Calculated properties

compound; case; functional; remark; result
Al0.75Sc0.25N:B (8.33 cat%), layered hexagonal structure with the layers fixed flat; clamped to the wurtzite phase's (0001) plane at 0% biaxial strain, one quasi-random Al32Sc12B4N48 cell; PBEsol; the same calculation in HSE06 missed its lab check; calculated band gap Eg (counting any defect levels) 1.71 eV
Hf0.5Zr0.5O2:Ti (Pca2₁, Ti on 6.25% of cation sites); (001) film at +1% biaxial strain, one quasi-random Hf15Zr15Ti2O64 cell, lowest unconstrained path found for polarization reversal in 32 formula units; HSE06 on r2SCAN+rVV10 geometries; -; calculated band gap Eg (at the transition state) 4.71 eV
La:Hf0.5Zr0.5O2 in the antipolar Pbca phase, 6.25 cation% La, with compensating V_O on 1.56% of O sites; clamped to the polar phase's (111) plane at +3% biaxial strain, in its own lowest orientation, one quasi-random Hf15Zr15La2O63 cell; LDA; not checked against measurements; calculated band gap Eg (counting any defect levels) 3.75 eV
antipolar orthorhombic (Pbca) HfO2 with Gd on 6.25% of the cation sites, Ti on 3.12% of the cation sites and compensating vacancies on 1.56% of the O sites; stress-free, one quasi-random Hf29Gd2TiO63 cell; r2SCAN+rVV10; "not checked against measurements; 4f levels left out"; calculated band gap Eg (counting any defect levels) 3.62 eV
wurtzite AlN with 25% Zn and 25% Ge on the cation sublattice; stress-free, one quasi-random Al24Zn12Ge12N48 cell; r2SCAN+rVV10; the same calculation in HSE06 missed its lab check; calculated band gap Eg (counting any defect levels) 1.74 eV
ZrO2:Ti (Pca2₁, Ti on 6.25% of cation sites); (001) film at +3% biaxial strain, one quasi-random Zr30Ti2O64 cell, lowest unconstrained path found for polarization reversal in 32 formula units; HSE06 on r2SCAN+rVV10 geometries; -; calculated band gap Eg (at the transition state) 4.78 eV
polar o-phase (Pca21) ZrO2 containing uncompensated O vacancies at a site concentration of 6.25%; stress-free, Zr32O60 cell, uniform polarization reversal through the tetragonal structure; HSE06 on r2SCAN+rVV10 geometries; -; calculated band gap Eg (at the transition state) 1.91 eV
polar orthorhombic (Pca21) ZrO2 with Y on 6.25% of the cation sites and Nb on 6.25% of the cation sites; (001) film at 0% biaxial strain, one quasi-random Zr28Y2Nb2O64 cell; HSE06 on r2SCAN+rVV10 geometries; not checked against measurements; calculated band gap Eg (counting any defect levels) 4.69 eV